compound & system & theory & remark & energy relative to the average O site, charge +1 [eV] \\
\hline
interstitial H in amorphous Sn-Zn oxide (Sn:Zn = 1:1) & mean over O sites bonded to 2 Sn + 2 Zn & r2SCAN meta-GGA & a learned potential made the glass; not checked against measurements & 0.15 \\
interstitial hydrogen in amorphous indium tin zinc oxide (In:Sn:Zn = 1:1:1) & mean over O sites bonded to 1 In + 2 Sn & r2SCAN meta-GGA & a learned potential made the glass; not checked against measurements & 0.13 \\